Compound, Symmetry, Case, Method, Remark, Result
4H-SiC, P63mc, "Mn on Si's site, 4H polytype, charge 0, spin 3/2, on the hexagonal site of Si, about C3v symmetry, nucleus: C with 4 Si at 1.88 to 1.89 Å, 4.77 Å from the atom with the most spin, mean of 3 alike", hybrid DFT (HSE06), may be spin-contaminated, A_iso(¹³C) 1.84 MHz; anisotropic ¹³C HFC A_aniso (A∥ = A_iso + 2A_aniso) 0.20 MHz; net spin within the atom's Voronoi cell 0.001 electrons; s-projected spin magnetization within the atom's PAW sphere 0.001 electrons
β-Si3N4, -, "C-on-N substitution next to an O interstitial, charge 0, spin 1/2, on the N site with 3 Si at a mean 1.74 Å, about Cs symmetry, nucleus: C with 1 O at 1.37 Å and 3 Si at 1.85 to 1.89 Å, part of the defect, 1.37 Å from the atom with the most spin", hybrid DFT (HSE06), -, A_iso(¹³C) -20.8 MHz; anisotropic ¹³C HFC A_aniso (A∥ = A_iso + 2A_aniso) 13.2 MHz; net spin within the atom's Voronoi cell 0.128 electrons; s-projected spin magnetization within the atom's PAW sphere -0.001 electrons; PAW-sphere p spin population of the atom 0.055 electrons
C, Fd-3m, "Cl on C's site, charge +1, spin 1, about C2v symmetry, nucleus: C with 4 C at 1.52 to 1.54 Å, 3.65 Å from the atom with the most spin, mean of 4 alike", hybrid DFT (HSE06), -, A_iso(¹³C) 7.39 MHz; anisotropic ¹³C HFC A_aniso (A∥ = A_iso + 2A_aniso) 0.76 MHz; net spin within the atom's Voronoi cell 0.012 electrons; s-projected spin magnetization within the atom's PAW sphere 0.002 electrons; PAW-sphere p spin population of the atom 0.006 electrons
α-quartz SiO2, P3221, "C on O's site next to C on Si's site, charge -1, spin 1/2, about C1 symmetry, nucleus: C with 1 C at 1.50 Å and 2 Si at 1.85 to 2.08 Å, part of the defect and with the most spin", hybrid DFT (HSE06), this charge is never the stable one, A_iso(¹³C) 99.8 MHz; anisotropic ¹³C HFC A_aniso (A∥ = A_iso + 2A_aniso) 71.8 MHz; net spin within the atom's Voronoi cell 0.822 electrons; s-projected spin magnetization within the atom's PAW sphere 0.028 electrons; PAW-sphere p spin population of the atom 0.403 electrons
c-BN, -, "C-on-N substitution, charge 0, spin 1/2, about C3v symmetry, nucleus: C with 4 B at 1.56 to 1.74 Å, part of the defect and with the most spin", hybrid DFT (HSE06), -, A_iso(¹³C) 12.7 MHz; anisotropic ¹³C HFC A_aniso (A∥ = A_iso + 2A_aniso) 43.7 MHz; net spin within the atom's Voronoi cell 0.378 electrons; s-projected spin magnetization within the atom's PAW sphere 0.010 electrons; PAW-sphere p spin population of the atom 0.243 electrons